At the HSE06 at r2SCAN's lattice level, a pair made of a Be-on-Ga substitution and a missing N atom in wurtzite GaN (P6_3mc) (charge +2, Cs symmetry, local vibrational mode: the 3rd highest of 5, in a phonon gap) (remark: its lab check passed, but had no case like this) shows a harmonic wavenumber of 472 cm-1.